Compound, Symmetry, System, Theory, Remark, Result
ScV2B6 (scandium vanadium boride), P6/mmm, "(10-10) slab, 9.1 Å film", HSEsol, -, DOS within ~0.2 eV of EF 0.243 states/eV per atom
CsBiN (cesium bismuth nitride), C2/m, "(110) slab, 9.2 Å film", DFT-r2SCAN, doubtful, DOS within ~0.2 eV of EF 0.338 states/eV per atom
TaCo4Ga3, I4/mmm, "(100) surface, 8.2 Å film", DFT-r2SCAN, -, workfunction 4.65 eV
CaMg3Cu3, P63/m, "(0001) surface, 6.3 Å film", r²SCAN+D3(BJ)-ATM, -, DOS within ~0.2 eV of EF 0.502 states/eV per atom
ScInMn2O6, R3, "Ga substituting for In, 1 in 4", GAM, -, theoretical width of the largest electronic gap close to EF 0.570 eV; theoretical energy gap between occupied and unoccupied states 0.188 eV
Ir3RhCo4Al8, P4/mmm, -, BEEF-vdW, -, formation enthalpy -0.79 eV/atom
Cd4HgZnTe6 (cadmium mercury zinc telluride), R3, "neutral antisite Hg on the Te sublattice (next to 3 Cd and 1 Zn), 24-atom cell, from the pure elements", DFT-PBEsol, -, E_f 2.32 eV
TaWS3Te, Cm, -, r²SCAN+D3(BJ), -, lattice parameter along the a axis 13.32 Å; b 3.219 Å; c-axis lattice parameter 5.805 Å; D_calc 7.944 g/cm3; mean NN distance 2.474 Å; conventional unit cell angle β 98.72 deg
NbW2S5Te, -, "neutral W vacancy (next to 4 S and 2 Te) in a sheet, 27-atom cell", DFT-r2SCAN, -, distance between the outermost atomic planes 3.811 Å; average outward relaxation of the first-neighbor shell around the defect 0.003 Å; largest atomic shift in the host crystal 0.298 Å
Ta-Nb-Cd compound Ta5NbCd4, Cmmm, -, PBEsol+DMFT, -, long-time d-shell moment in the paramagnet (maximum over sites) 0.000 μ_B; maximum equal-time d-shell moment 1.670 μ_B; m*/m_band 1.005
moganite (SiO2), C2/c, "Zn substituting for Si (site 2 of 2), 1 in 18", DFT-PBEsol, -, substitution energy E_sub 9.37 eV
Nb-Ni-Au compound Nb6NiAu, Pm-3, "Co at the Ni position, 1 in 4", DFT-HSE06, -, DOS within ~0.4 eV of EF 0.908 states/eV per atom